Simulation summary

Experimentally, KPO3 (monoclinic, P21/c) has a formation enthalpy of -1246 kJ/mol. When potassium metaphosphate (R3m, rhombohedral) is calculated with DFT-PBEsol, the formation enthalpy is -2.01 eV/atom.